## NiCo (space group Pnma), (100) surface, film thickness 8.5 Å
HSE03 results
remark: doubtful: it includes the strain energy of another functional's geometry
surface energy σ: 1.6 J/m2

## AlGa2As3 (space group F222)
HSE06 results
density of electronic states g(E) within roughly 0.4 eV on either side of the Fermi level: 0.286 states/eV per atom